Computed values

Task: estimate the r²SCAN+D3(BJ) result for Cd1 I6 Sr2 [P$\bar{3}$1m] (remark: without LO-TO splitting).
Answer: ω$_{max}$(Γ) 141 cm^-1

Q: What does r²SCAN give for ditantalum silicide (Ta$_{2}$Si) [I4/mcm] (under uniaxial strain of +1.2% in the [100] direction) (remark: without LO-TO splitting)?
A: The ω$_{max}$(Γ) is 439 cm^-1.

Task: estimate the PBEsol+SOC result for Br5 Cl1 K2 Ru1 [I4mm].
Answer: density of electronic states g(E) within roughly 0.2 eV on either side of the Fermi level 0.543 states/eV per atom, maximum spin magnetic moment on a single atom 1.329 μ_B and largest orbital moment magnitude on any atom 0.203 μ_B

Task: estimate the HSE result for Ga1 K1 Te2 [I4/mcm].
Answer: cell volume per atom 33 A^3/atom

Task: estimate the HSE06+BSE result for Al1 B1 Ga4 N6 [R3] (under uniaxial strain of -1% in the [0001] direction).
Answer: refractive index at λ = 589 nm from the Bethe–Salpeter equation 2.301

Task: estimate the HSE12 result for ordered Hf$_{2}$In$_{0.5}$Al$_{0.5}$ [P$\bar{6}$m2].
Answer: elastic stiffness c33 232.4 GPa, elastic stiffness c44 66.67 GPa, VRH Poisson's ratio 0.274, aggregate compressional wave velocity V$_{P}$ 4.196 km s⁻¹, transverse sound velocity v$_{t}$ of the polycrystalline aggregate 2.340 km s⁻¹ and Debye temperature from elastic constants 281.7 K

Q: What does r²SCAN give for Hf1 Mg1 Rh1 Ru1 [F$\bar{4}$3m]?
A: The cell volume per atom is 16 A^3/atom.

Task: estimate the PET-OMat-S (machine-learned potential) result for Al3 Cu1 Li1 Ni1 Y3 [P$\bar{6}$].
Answer: Voigt–Reuss–Hill shear modulus 28.66 GPa, Young's modulus E in the Hill approximation 75.22 GPa, elastic stiffness c11 102.3 GPa, elastic stiffness c12 39.69 GPa, elastic stiffness c13 59.21 GPa and elastic stiffness c33 79.96 GPa